- BeZn4S5 (space group R3m): PET-OMat-S (machine-learned potential) compression modulus 73 GPa